r2SCAN meta-GGA predicts that Li impurity in trigonal Ta$_2$C (space group P$\bar{3}$m1) (rich limits from the elemental reference phases or the onset of spontaneous vacancy formation, neglecting secondary compound phases) (remark: not checked against measurements) has an activation energy for interstitial diffusion at equilibrium under Ta-rich conditions, referenced to the most stable site of 3.35 eV and an activation energy for interstitial diffusion at equilibrium under C-rich conditions, referenced to the most stable site of 4.45 eV.
r2SCAN + T-matrix and Boltzmann transport predicts that an interstitial Ni atom in monoclinic ZrO$_2$ (space group P2$_1$/c) (direction-averaged, q = +2, n$_{def}$ = 1e20 cm⁻³, carrier-phonon scattering not included) (remark: this method missed its lab check on dopants that give free carriers; the defect's scattering is probably a little low; the host's anharmonic force constants fit less well than usual) has a lattice contribution to thermal conductivity at 300 K including boundary scattering with L$_b$ = 20 nm of 4.65 W m⁻¹ K⁻¹, a lattice contribution to thermal conductivity at 300 K including boundary scattering with L$_b$ = 100 nm of 6.69 W m⁻¹ K⁻¹ and a lattice contribution to thermal conductivity at 300 K including boundary scattering with L$_b$ = 1000 nm of 8.70 W m⁻¹ K⁻¹.
r2SCAN+rVV10 gives the removal of one surface atom as Au(g) on Cl/Au(111) with 1.1 Cl atoms nm⁻² adsorbed on the originally clean surface (lateral cell area of 0.87 nm²) (remark: not checked against measurements; an upper bound) a removal energy at the easiest site found, with any ligands taken from the surface of 4.27 eV.
rev-vdW-DF2 predicts that the dissociation of adsorbed HF into adsorbed F and H on the Si-terminated (112) surface of tetragonal MoSi$_2$ precovered with 9.7 F per nm² (simulation cell of 1.24 nm² in the surface plane) (remark: this method missed its lab check on clean surfaces' barriers; the surface itself rearranges; may include a further rebuilding of the surface) has an activation energy from the adsorbed reactant of 0.65 eV, a reverse E$_a$ relative to isolated adsorbed products of 1.37 eV, an E$_{TS}$ − E(gas-phase reactant) of 0.34 eV and an E$_{TS}$(covered) − E$_{TS}$(clean), both relative to the gas phase of 0.25 eV.
r2SCAN meta-GGA predicts that a Mg atom occupying a Si lattice site in orthorhombic RhSi (space group Pnma) (rich limits from the elemental reference phases or the onset of spontaneous vacancy formation, neglecting secondary compound phases) (remark: not checked against measurements) has a dissolution energy of Mg from bulk Mg (Rh-rich) of -0.25 eV and a dissolution energy of Mg from bulk Mg (Si-rich) of 1.45 eV.
r2SCAN on HSE06 geometries predicts that W on Hf's site next to Y on Hf's site in monoclinic HfO2 (space group P21/c) (charge -1, spin 1, about C1 symmetry, nucleus: O with 2 Hf at 2.04 to 2.10 Å and 1 W at 2.07 Å, 2.07 Å from the atom with the most spin) has a C$_Q$(¹⁷O) of -2.79 MHz and a Voronoi spin population of the atom of 0.084 electrons.
r2SCAN meta-GGA gives an O atom (bonded to 1 Ga and 2 Zn; 2.87 Å from the defect) at an O vacancy holding one H (charge -1; as H on metal; the missing O was bonded to 1 Ga and 3 Zn; nearest metals Ga at 1.8 Å, Zn at 2.6 Å, Zn at 2.6 Å, Zn at 2.7 Å and Ga at 2.8 Å) in a-Ga-Zn-O (cation ratio Ga:Zn = 1:1) (remark: such values missed their lab check; a learned potential made the glass; metals trap two of the electrons; includes a lasting rearrangement of the glass) a NQCC C_Q for ¹⁷O of 5.31 MHz and an asymmetry parameter of the nuclear quadrupole interaction of 0.69.
HISS predicts that an In monovacancy adjacent to an O monovacancy in monoclinic InGaZnO$_4$ (space group P2/m) (cation-ordered, In site with 6 O neighbours (mean 2.19 Å) and O site with 3 In + 1 Zn neighbours (mean 2.12 Å), moment 1 μB in charge state +2 and 2 μB in charge state +1, metastable configuration at charge +2) (remark: may be a broken-symmetry spin state; one charge is never the lowest (negative U); the carrier's state changes on the way, so the curve is extrapolated; from an extrapolated curve; such barriers missed their lab check, and real ones can be far lower) has a classical electron-capture energy barrier from the crossing of the configuration-coordinate curves, initial charge +2 of 0.83 eV.
r2SCAN+rVV10 with HSE06 band edges predicts that an interstitial As atom in B1 PbS (remark: a lower state may be missing; this method missed its lab check on levels) has a 0–0 transition energy for electron capture starting from charge state 0 of 0.49 eV, a lattice relaxation energy for electron capture by the 0 charge state of 0.28 eV, a ⟨ħω⟩ (e⁻ capture, initial q = 0) of 18 meV and a classical barrier for nonradiative electron capture in the 0 charge state of 0.04 eV.
r2SCAN+rVV10 predicts that the reaction O-Ge(OEt)3* + Se(SiMe3)2 → O-Ge(OEt)2(Se(SiMe3))* + SiMe3(OEt) (ligand swap with a co-reactant; following O-H* + Ge(OEt)4 → O-Ge(OEt)3* + EtOH; the grafted Ge is bonded to one O of the surface) on α-cristobalite SiO$_2$(101) surface with 4.9 single silanol groups/nm² (periodic cell with a 1.63 nm² cross section) has an ε$_{HOMO}$ of the product slab relative to the vacuum level after removal of any volatile product of -6.08 eV, an E$_{LUMO}$ of the reacted slab vs. vacuum (any gas-phase product removed) of -1.24 eV and a reaction-induced change in the cell's outward surface dipole, with any gaseous byproduct removed, relative to the surface before the step of 0.50 e Å.
BEEF-vdW on rescaled rev-vdW-DF2 geometries predicts that O adsorbed on Ru(10$\bar{1}$1) (1.5 O atoms per nm², energetically preferred site) (remark: the same calculation in rev-vdW-DF2 missed its lab check on pure metals) has an O adsorption energy E$_{ads}$ referenced to gas-phase H$_2$O minus H$_2$ (negative values are exothermic) of -0.47 eV.
ωB97M-V//r2SCAN+rVV10 predicts that the reaction Al* + 3 F* + 2 N2H4(g) → Al vacancy + AlF3(N2H4)2(g) at a top Al atom (originally bonded to 5 F) on α-AlF$_3$(01$\bar{1}$2) at its fivefold-coordinated site (lateral cell area of 1.92 nm²) (remark: not checked against measurements) has a net reaction energy per atom removed of 2.61 eV.
RPBE predicts that diffusion of the pair of substitutional S and a vacancy on Si sites along the coincidence interface of tetragonal WSi2(110) with N-terminated TiN(111) (matched at 4:9 surface cells, rotated by 0.2°, TiN strained by 1.2% and 0.4%) (remark: the same calculation in r2SCAN missed its lab check; an idealized interface) has a migration barrier along [$\bar{1}$11] of 2.14 eV, an activation energy for in-plane migration normal to [$\bar{1}$11] of 2.14 eV, an excess migration barrier over bulk for the easiest direction of 0.97 eV and a migration barrier in the easiest direction minus the bulk's, plus the segregation energy of -0.57 eV.
r2SCAN meta-GGA gives an O atom (bonded to 1 Ga and 2 Zn; 3.75 Å from the defect) at an O vacancy holding two H (charge +2; as one H on metal and a hydroxyl; the missing O was bonded to 3 In and 1 Ga; nearest metals In at 2.1 Å, In at 2.2 Å, Ga at 2.4 Å, In at 2.4 Å and Ga at 3.7 Å) in a-InGaZnO (In:Ga:Zn = 3:2:1) (remark: not checked against measurements; a learned potential made the glass; without the cell's charged background, about 0.2 eV higher per unit of positive charge; with the core hole its sign may differ) an initial-state chemical shift of the O 1s binding energy from its mean in the defect-free film of -0.22 eV and an initial-state contribution to the O 1s binding energy shift, referenced to the same atom with no defect present of 0.21 eV.
HSE06 hybrid DFT predicts that H interstitial near the interface between Al$_2$O$_3$ and In-terminated InP(001) (4.4 Å into the amorphous Al2O3 from interface 1, the upper cation-terminated (001) face of InP against Al2O3, bonded to 1 O at charge +1, bonded to 2 Al at charge -1) (remark: one site in one model) has a spin-only total magnetic moment of the supercell, charge state -1 of 0.00 μB, a shortest interatomic distance from the H atom to a bonded neighbour, Al, charge state -1 of 1.792 Å and an IAO charge on the hydrogen atom (q = -1) of -0.27 e.
r2SCAN meta-GGA gives an NbOI2-type monolayer of NbOF2 (relaxed from a polar start) (remark: not checked against measurements; another form is lower than the polar one) a VBM relative to the vacuum level above of -6.313 eV and a vacuum-aligned CBM (top-side vacuum reference) of -5.769 eV.
r2SCAN meta-GGA gives Os hopping between interstitial positions in cubic RuSi (space group Pm$\bar{3}$m) (remark: not checked against measurements) an E$_m$ (3D) of 1.00 eV, a dissolution energy of Os at the rate-limiting saddle point (reference: bulk osmium) of 8.88 eV, a ΔE (true interstitial − most stable form, on a host atom's site) of 0.32 eV and an activation energy for migration as a true interstitial, with no stop on a host atom's site of 0.67 eV.
HSE06 hybrid DFT predicts that a Ge3≡Ge• dangling bond near the SiO$_2$/Ge(001) interface (1.1 Å into the Ge from interface 2, total charge 0, reaction: Ge• + HF → Ge-F + H) (remark: one path at one site in one model; a route with other bond changes is lower; not checked against measurements) has a ΔE$_{TS}$ vs. DB⁰ + HF(g) of 2.05 eV.
HSE06-D3(BJ)//r2SCAN+rVV10 predicts that the ligand transfer F* + HI → I* + HF, which hands I to a top Al atom (originally bonded to 4 F and 2 O) on glassy AlOF (lateral cell area of 1.39 nm²) (remark: not checked against measurements; one site of one small amorphous model; the starting site has a lower form) has an adsorption energy before reaction (negative if bound) of -0.77 eV, a reaction energy from the separated reactants to the separated products of 0.25 eV, a reaction energy before product desorption, relative to the separated reactants of 0.23 eV and a reaction energy of the product desorption step of 0.02 eV.
HSE06 ΔSCF on r2SCAN+rVV10 geometries predicts that a C atom (in C2H6N; bonded to 3 H and N; one of 2 alike) of reacted Ti(NMe2)4 (split into C6H18FN3Ti (with F from the slab, with no bond to the surface) and C2H6N (on Si)) on F–Si(100)(2×1) with one Si–F bond per dimer atom (surface coverage 0.85 nm⁻²) (remark: not checked against measurements; other products may be lower) has a core-level C 1s binding-energy shift relative to C bonded to 3 H and N in gaseous Ti(NMe2)4, a mean over 8 such atoms of 0.37 eV.
G₀W₀@r2SCAN + r2SCAN relaxation energies gives a Se atom occupying an O lattice site in alpha-TeO$_2$ (remark: the host's gap may be too narrow; not converged with the cell's size; not checked against measurements) a transition level ε(2+/0) measured from the VBM of 1.62 eV.
B3LYP-D4/C-PCM predicts that the aqueous Si–O cleavage intermediate of Si(OH)$_3$-OSi(OH)$_3$ (cluster model for SiO$_2$) with HF as the attacking reagent (no further explicit waters, etchant at 1 mol/L, associative path; at this point: adduct) has a Si–O(leaving group) distance of 1.643 Å, an interatomic distance between Si and F in the new bond of 1.673 Å and an angle θ between the newly formed bond and the bond to the leaving group (LG) of 96 °.
r2SCAN+rVV10//rev-vdW-DF2 gives the reaction SiCl2I* → SiCl2* + I* on Ni/Si-terminated NiSi(010) (axes b < a < c) (remark: not checked against measurements) a reaction energy with each species adsorbed separately of -0.96 eV.
HSE06 at r2SCAN's lattice predicts that Si on In's site in zinc-blende InP (space group F-43m) (charge +1, Td symmetry, local vibrational mode: the highest of 2 found about its light atoms, 3-fold degenerate) (remark: further local modes may be missing) has a harmonic vibrational frequency (64-site supercell, single k-point) of 419 1/cm.
r2SCAN meta-GGA predicts that a Zn atom occupying an Al lattice site adjacent to an Al monovacancy in AlN (μ$_{tot}$(q = -2) = 2 μB, μ$_{tot}$(q = -3) = 1 μB, q = -3 in a metastable atomic configuration) (remark: the pair isn't bound at some charges; this method missed its lab check) has a transition level ε(2-/3-) measured from the VBM of 2.46 eV and a transition level ε(2-/3-) measured down from the CBM of 2.44 eV.
r2SCAN ΔSCF on r2SCAN+rVV10 geometries predicts that an F atom (in F3W; bonded to W) of the adsorbed product of the step WF4* → WF3* + F* (earlier: WF6 dissociates at its bond to F, then the fragment gives F to the face) on clean W(110) surface (surface coverage 0.88 nm⁻²) (remark: its lab check passed, but had no case like this; the product may have lower forms) has a BE(F 1s) relative to the Fermi edge with single-line experimental calibration of 683.37 eV.
DD-PBE0 on HSE06 geometries gives interstitial Ag in wurtzite GaN (space group P63mc) (charge +2, spin 1/2, about Cs symmetry, nucleus: Ga with 4 N at 1.85 to 2.11 Å, 1 Ag at 2.35 Å and 3 Ga at 2.58 to 2.67 Å, part of the defect, 3.54 Å from the atom with the most spin) (remark: the isotropic part lacks core polarization) a Fermi contact term for ⁶⁹Ga of 17.9 MHz and an anisotropic part (A∥ − a$_{iso}$)/2 of the ⁶⁹Ga hyperfine interaction of 0.63 MHz.
r2SCAN+rVV10 gives rock salt Al0.67Sc0.33N with Zn on 2.08% of the cation sites and Ti on 2.08% of the cation sites (stress-free, one quasi-random Al30Sc16TiZnN48 cell) (remark: not checked against measurements) an a-axis length of 4.222 Å.
LAK on r2SCAN geometries gives an In atom (bonded to 5 O; 3.84 Å from the defect) at interstitial H (charge -1; as a hydroxyl; nearest metals Zn at 2.7 Å, Ga at 2.7 Å, Ga at 2.9 Å, In at 2.9 Å and Ga at 3.2 Å) in amorphous In-Ga-Zn oxide (In:Ga:Zn = 1:3:2) (remark: such values missed their lab check, which had only other elements; a learned potential made the glass; metals trap two of the electrons, and in HSE06 such forms are almost never as stable as charge +1) a ¹¹⁵In NMR quadrupolar coupling parameter C_Q of 230 MHz.
r2SCAN meta-GGA gives an O atom (bonded to 1 Ga and 2 Zn; 3.24 Å from the defect) at an O vacancy (charge +2; the missing O was bonded to 4 Zn; nearest metals Zn at 2.4 Å, Zn at 2.8 Å, Zn at 3.0 Å, Zn at 3.1 Å and Ga at 3.6 Å) in a-InGaZnO (In:Ga:Zn = 1:3:6) (remark: not checked against measurements; a learned potential made the glass; includes a lasting rearrangement of the glass; without the cell's charged background, about 0.2 eV higher per unit of positive charge; with the core hole its sign may differ) an initial-state chemical shift of the O 1s binding energy from its mean in the defect-free film of -0.41 eV and an initial-state contribution to the O 1s binding energy shift, referenced to the same atom with no defect present of -0.16 eV.
HSE06 hybrid DFT gives a B atom occupying a Si lattice site adjacent to a Ga atom occupying a Si lattice site in 4H-SiC (space group P6$_3$mc) (4H host, -1 charge state, spin-1/2 center on two hexagonal Si sites, symmetry close to C1) a total boron spin population of 0.00 electrons, a total carbon spin population of 0.89 electrons, a total gallium spin population of 0.07 electrons and a total silicon spin population of 0.04 electrons.
r2SCAN meta-GGA gives an O atom (bonded to 4 In; 2.86 Å from the defect) at an O vacancy holding two H (charge 0; as two H on metals; the missing O was bonded to 1 In, 2 Ga and 1 Zn; nearest metals Ga at 1.7 Å, Zn at 1.8 Å, In at 2.2 Å, Ga at 3.1 Å and In at 3.7 Å) in a-InGaZnO (In:Ga:Zn = 2:1:1) (remark: not checked against measurements; a learned potential made the glass; with the core hole its sign may differ) an initial-state chemical shift of the O 1s binding energy from its mean in the defect-free film of -0.11 eV and an initial-state contribution to the O 1s binding energy shift, referenced to the same atom with no defect present of -0.10 eV.